Calculated properties

Within HSE06 on r2SCAN geometries (VASP), Tl solute atom at an Si lattice site, coherent TB on (111), in Si (Fd3̄m) (charge -1, relative to its site in the bulk) (remark: not checked against measurements) is found to have a segregation energy in a hexagonally stacked layer 1.2 Å from the fault centre of -0.084 eV and an E_seg (cubic stacking, 2.0 Å from the fault midplane) of -0.024 eV.
the aqueous oxidation of the Si-H bond of Si(SiH3)3-H (a cluster model of silicon) by H2O2 with HCl (3 further explicit waters, etchant at 1 mol/L, its parts already together, one-step oxidation) was studied in ωB97M-V/C-PCM//B3LYP-D4 (remark: this method missed its lab check; the change with temperature is unreliable; probably too high, as this functional overestimates saddles with a long O-O bond), where its log10 of the Eyring rate constant per bond (s⁻¹) at 80 °C and 1 M preassociated etchant equals -9.0.
gaseous SeI3⁺ (singlet, cation of: selenium triiodide) was studied in ωB97X-D3(BJ), where its harm. freq. (mode 1/6, ascending) equals 71 cm⁻¹, its harm. freq. (mode 2/6, ascending) equals 71 cm⁻¹, its harm. freq. (mode 3/6, ascending) equals 98 cm⁻¹, its harm. freq. (mode 4/6, ascending) equals 249 cm⁻¹, its harm. freq. (mode 5/6, ascending) equals 280 cm⁻¹ and its harm. freq. (mode 6/6, ascending) equals 280 cm⁻¹.
Within HISS + transition-state theory with r2SCAN prefactors, oxygen vacancy in amorphous In–Ga–Zn–O (In:Ga:Zn = 3:1:1) (168-atom sample no. 6) (remark: a learned potential made the glass; not checked against measurements) is found to have an Arrhenius Ea of defect diffusivity D, charge +2, 100–400 °C of 1.93 eV and a lg(D0 / cm² s⁻¹), charge state +2, Arrhenius fit over 100–400 °C of -0.1.
the gas-phase dissociative ionization e⁻ + SbOF3 → SbOF2⁺ + F + 2 e⁻ was studied in CCSD(T)//ωB97X-D3(BJ) (remark: not checked against measurements; a ground state's spin is unsure), where its thermochemical reaction threshold ΔE(0 K) equals 15.14 eV.
The initial uptake of tetrakis(dimethylamido)hafnium after the inhibitor bis(dimethylamino)dimethylsilane (100 Pa; a full layer wherever it stays) on bare W(110) vs. a-HfO₂ (6.7 OH/nm²) (precursor at 10 Pa) was studied in transition-state theory on optB88-vdW//r2SCAN+rVV10 (no better than guessing on published processes) (remark: r2SCAN+rVV10 missed its lab check on sticking probabilities; first steps on ideal surfaces, not a film's selectivity; one patch of a glass that a learned potential made; the limits are for a further step that takes 1 s or no time; this approach missed its lab check on selectivity; uptake on HfO2 is rough; uptake on W(110) may be too high), where its lower bound on the uptake rate on W(110) relative to that on HfO₂ at 150 °C, as log10 equals -12.4, its lower bound on the uptake rate on W(110) relative to that on HfO₂ at 250 °C, as log10 equals -9.9, its lower bound on the uptake rate on W(110) relative to that on HfO₂ at 350 °C, as log10 equals -8.2, its upper limit of the common logarithm of the uptake rate on W(110) divided by that on HfO₂, 150 °C equals -5.4, its upper limit of the common logarithm of the uptake rate on W(110) divided by that on HfO₂, 250 °C equals -4.2 and its upper limit of the common logarithm of the uptake rate on W(110) divided by that on HfO₂, 350 °C equals -3.4.
Si–N bond rupture upon HF attack on the silicon nitride model compound Si(NH₂)₃-NHSi(OH)₃ in aqueous media (3 further explicit waters, etchant at 1 mol/L, associative path) was studied in ωB97M-V/SMD//B3LYP-D4 (remark: this method missed its lab check; the change with temperature is unreliable; probably overstates the barrier, as another protonated group would leave first; ωB97M-V's Si-N barriers are far below those from measured etch rates), where its Gibbs energy of activation at 80 °C taken as the largest increase from the reactants or any preceding minimum equals 42.4 kJ/mol and its log10 of the pseudo-first-order Eyring rate constant per bond in s⁻¹ at 80 °C and 1 mol/L etchant equals 6.6.
the reaction Al(C2H5)(CH3O)* → Al(CH3O)* + C2H5* on Al3Ta(110) was studied in non-spin-polarized r2SCAN+rVV10//rev-vdW-DF2 (remark: the same calculation in rev-vdW-DF2 missed its lab check; these minima needn't be the lowest), where its forward barrier height from the neighbouring reactant-side minimum to the transition state equals 1.042 eV and its reverse activation barrier from the local minimum immediately after the transition state equals 0.122 eV.
Within r2SCAN+rVV10, the reaction Ru(cymene)(chd) → C16H21Ru* + H* (by C-H scission; Ru(cymene)(chd) = (1,3-cyclohexadiene)(p-cymene)ruthenium) at a full inhibitor layer of butanethiol (bound by BuSH → C4H9S* + ½ H2; 5.7 per nm²), less one molecule per cell, on Ru (0001), bare (1.57 nm² cell) (remark: an unconfirmed saddle) is found to have a Bader atomic charge of the Ru atom taking part in the reaction, at the transition state of 0.09 e, a Bader atomic charge of the C atom taking part in the reaction, at the transition state of -0.17 e and a Bader atomic charge of the H atom taking part in the reaction, at the transition state of -0.05 e.
Within a mean-field microkinetic model on RPBE//rev-vdW-DF2 (worse than guessing on published processes), thermal Rh ALD (Rh(acac)(cod) + O₃) on Rh(111) (doses: 10 Pa for 2 s then 100 Pa for 10 s, with 5 s purges, acac: acetylacetonate, cod: 1,5-cyclooctadiene) (remark: this model missed its lab check; depends on steps whose barriers are unknown; the model has no sink for the precursor's carbon, so any that stays limits growth; no growth of Rh, with solid RhO2 favoured; that may be false, as this functional puts deposition too far uphill) is found to have a net GPC (Rh, 100 °C) of 0.00 atoms/nm², a net GPC (Rh, 200 °C) of 0.00 atoms/nm² and a net GPC (Rh, 300 °C) of 0.00 atoms/nm².
the gas-phase dissociative electron attachment e⁻ + GaMe2(nBu) → GaMe(nBu) + CH3⁻ was studied in ωB97M-V//ωB97X-D3(BJ) (remark: not checked against measurements), where its thermochemical reaction threshold ΔE(0 K) equals 3.19 eV.
the gas-phase dissociative ionization e⁻ + Si(OH)(OEt)3 → Si(OEt)3⁺ + OH + 2 e⁻ was studied in ωB97M-V//ωB97X-D3(BJ) (remark: not checked against measurements), where its thermochemical reaction threshold ΔE(0 K) equals 11.63 eV.
An ordered monolayer of the carboxylic acid C9H18O2 (R-COOH → RCOO* + ½ H2, R = octyl) on bare (111)-oriented silver surface was studied in r2SCAN+rVV10 on rev-vdW-DF2 geometries (remark: this kind of calculation missed its lab check), where its grafting density σ with minimum energy per molecule (σ = 3.97, 4.63 or 5.56) equals 5.56 molecules/nm².
Au substituting for Ga in GaInO₄Zn (P2/m) (with its cations ordered, in its lowest form at each charge) was studied in HSE06 (remark: not checked against measurements), where its V_rel (q = 0) equals 8.5 Å3, its slope of the defect formation energy versus biaxial strain in the (001) plane (tensile positive) for charge state 0 equals -147 meV/% and its ∂E_form/∂ε for [100] uniaxial loading with free lateral relaxation, tensile strain positive, charge 0 equals 4 meV/%.
Within transition-state theory on HSE06-D3(BJ)//r2SCAN+rVV10, SiCl4 adsorbed on amorphous Si₃N₄ with 4.3×10¹⁴ cm⁻² NH₂ and 4.3×10¹⁴ cm⁻² NH (1.16 nm² cell, gas at 10 Pa) (remark: not checked against measurements; includes a surface proton's move; one patch of a glass that a learned potential made; the slab has a lower form) is found to have a log10 θeq of the intact molecule at 250 °C, neglecting reactions of -1.1.
Within r2SCAN molecular dynamics, a recoiling Mg atom in MgO (Fm-3m) (bonded to 6 O, 184-atom cell at 0 K, kicked along [-0.03 0.87 1], 41° from pointing at a bonded neighbour, on a line that passes 0.2 Å from the Mg atom 3.0 Å ahead, one trajectory after a recoil of 39.1 eV) is found to have a distance of the primary knock-on atom (PKA) from its initial position at 3.19 fs of 0.56 Å, a distance of the primary knock-on atom (PKA) from its initial position at 4.48 fs of 0.77 Å, a distance of the primary knock-on atom (PKA) from its initial position at 7.13 fs of 1.19 Å, a distance of the primary knock-on atom (PKA) from its initial position at 10.03 fs of 1.59 Å, a distance of the primary knock-on atom (PKA) from its initial position at 15.4 fs of 2.05 Å and a distance of the primary knock-on atom (PKA) from its initial position at 22.81 fs of 2.15 Å.